DFT results

According to r2SCAN+U, BaEr2CoO5 in Immm has a bulk over shear modulus of 2.00, a longitudinal sound speed of 5.46 km/s, a transverse sound speed of 2.99 km/s, a mean sound speed of 3.33 km/s, a Debye temperature of 417 K and a minimum lattice thermal conductivity of 1.1 W/(m K). According to r2SCAN shifted to the HSE06 gap, orthorhombic ordered AgGe0.5Si0.5S2 in Pmn2_1 has a computed onset above band gap of 0.45 eV, an onset of direct absorption at 10 per μm of 3.05 eV, a direct absorption at 589 nm of 0.00 per μm and an efficiency of an ideal solar cell 0.5 μm thick by direct absorption of 4.3 %. According to r2SCAN+rVV10, C16H20CoN14 in P-1 has an electrons per atom (filled shells, H 1s) of 0.6 and a band centre from the valence band top (filled shells, H 1s) of -6.75 eV. At the HSE06 level, Li2FeTeO6 in P1 shows a computed least direct gap of 1.57 eV and a computed band gap with spin-orbit coupling of 1.46 eV. According to r2SCAN, Mg2Ni5GaB2 in P4/mbm has a width of hyperbolic range of 0.00 eV and a mean interband ε2 from 800 to 2500 nm of 37. At the r2SCAN level, tetragonal ScFeCo2C in P4/mmm shows an interband ε2 (0.5 eV) of 56, an interband ε2 (0.75 eV) of 47, an interband ε2 (1 eV) of 28, an interband ε2 (1.25 eV) of 28, an interband ε2 (1.5 eV) of 19 and an interband ε2 (2 eV) of 20. At the r2SCAN level, tetragonal VW4Si10 in I4/mmm shows a unscreened plasma energy of free electrons of 2.73 eV, a least unscreened plasma energy over polarisations of 2.03 eV, a sunlight absorbed by an opaque piece of 56 %, a daylight through a 10 nm film of 24 %, a width of hyperbolic range of 0.00 eV and a mean interband ε2 from 800 to 2500 nm of 9.1. According to r2SCAN+U, monoclinic Co3Mn(PO4)4 in Pm has an elastic constant (C11) of 136 GPa, an elastic constant (C12) of 0.4 GPa, an elastic constant (C13) of 70.0 GPa, an elastic constant (C22) of 129 GPa, an elastic constant (C23) of 5.6 GPa and an elastic constant (C33) of 162 GPa. According to r2SCAN, hexagonal SrPd6Ge4 in P-6m2 has a field gradient Vzz (Sr) of -1.60 ×10²¹ V/m², a field gradient's asymmetry (Sr) of 0.00, a quadrupole coupling size (Sr) of 11.8 MHz and a highest NQR line (Sr) of 1.97 MHz. At the r2SCAN level, monoclinic ordered CaGe0.5Si0.5 in P2_1/m shows an interband ε2 (3 eV) of 13 and an interband ε2 (5 eV) of 7.2. At the HSE06 level, Li2VO(SO4)2 in I4cm shows a sizes of the largest moments within atomic spheres (V) of 0.72 μB and a sizes of the largest moments within atomic spheres (O) of 0.12 μB. According to r2SCAN + SOC, tetragonal Ta3MoFe2 in P4/mmm has a magnetic anisotropy constant of 6.85 MJ/m³ and a magnetic anisotropy energy of 1.9 meV per magnetic atom. At the r2SCAN level, monoclinic Sr5Zn5Ga2 in C2/m shows a states at the Fermi level per eV per atom of its element (Sr 4d) of 0.78, a states at the Fermi level per eV per atom of its element (Zn 3d) of 0.008, a states at the Fermi level per eV per atom of its element (Ga 4s) of 0.020 and a states at the Fermi level per eV per atom of its element (Ga 4p) of 1.04. According to r2SCAN, orthorhombic InTaTeO5(TeO3) in Pca2_1 has a mean electron mass of 0.89 electron masses. According to r2SCAN+rVV10, Ca4La2Bi3O2 in I4/mmm has a reflectance (450 nm) of 35 %, a reflectance (550 nm) of 36 %, a reflectance (633 nm) of 31 % and a reflectance (650 nm) of 30 %. According to r2SCAN+rVV10, trigonal KTlBaCl6 in P-31c has a band centre from the valence band top (filled shells, Ba 5p) of -10.51 eV, an electrons per atom (filled shells, Cl 3p) of 5.6 and a band centre from the valence band top (filled shells, Cl 3p) of -0.93 eV. At the r2SCAN level, tetragonal NbPd2Pt5 in I4/mmm shows a plasma frequency of 3.54 eV, a rms Fermi velocity of 2.63 ×10⁵ m/s, a resistivity times mean free path of 12.9 ×10⁻¹⁶ Ω m², a lowest plasma frequency of 2.65 eV, a highest plasma frequency of 3.91 eV and a resistivity times mean free path along best axis of 11.1 ×10⁻¹⁶ Ω m². According to r2SCAN+rVV10, monoclinic C10H9BrO3 in P2_1 has an energy of formation of -0.2 eV per atom. According to r2SCAN, CsBi(SO4)2 in R-3 has an electron mass (in the ab plane) of 0.98 m_e and an electron mass (along c) of 2.0 m_e. According to r2SCAN, hexagonal Pd3Pt3In in P6_3/m has a net moment of 0.1 μB per atom. According to r2SCAN, BaCu3F9 in Amm2 has an electron density of states mass of 6.9 m_e, an effective density of conduction states at 300 K of 4.5e+20 per cm³, a distance to the next conduction band of its spin of 0.08 eV, a hole mass of 2.4 m_e, a hole density of states mass of 4.9 m_e and an effective density of valence states at 300 K of 2.7e+20 per cm³. At the r2SCAN level, tetragonal Nb2VMo3 in P4/mmm shows an interband ε2 (0.5 eV) of 61, an interband ε2 (0.75 eV) of 36, an interband ε2 (1 eV) of 31, an interband ε2 (1.25 eV) of 32, an interband ε2 (1.5 eV) of 30 and an interband ε2 (2 eV) of 23. At the r2SCAN level, V5Sn in Cmmm shows an energy of formation of -0.1 eV per atom. At the r2SCAN level, La2PtAl in Amm2 (remark: metallic, and in good metals electrons carry most of the heat) shows a bulk over shear modulus of 5.94, a longitudinal sound speed of 3.18 km/s, a transverse sound speed of 1.18 km/s, a mean sound speed of 1.34 km/s, a Debye temperature of 133 K and a minimum lattice thermal conductivity of 0.34 W/(m K).